Calculated properties

We ran ωB97M-V/SMD//B3LYP-D4 on the second intermediate in the aqueous cleavage of the Sn-O bond of Sn(OH)3-OIn(OH)2(H2O) (a cluster model of an oxide of In, Ga, Zn or Sn, such as IGZO or ITO) by H3PO4 (3 further explicit waters, etchant at 1 mol/L, a path on which the metal first binds the new group; at this point: with the bond whole and a new group other than water on the metal) and found that its Sn-O WBO (bond to leaving group) is 0.41, its central Sn atomic charge (IAO) is 1.96 e and its q<sub>IAO</sub>(leaving O) is -0.86 e.
We ran hybrid DFT (HSE06) on a vacancy of O in monoclinic ZrO2 (space group P21/c) (on the O site with 3 Zr neighbours at a mean 2.09 Å, net spin 0 μB at charge +2 and 1 μB at charge +1) (remark: the host also self-traps holes; such values missed their lab check) and found that its 0 K emission peak width (FWHM) for capture of a VBM hole by the +1 charge state is 0.54 eV.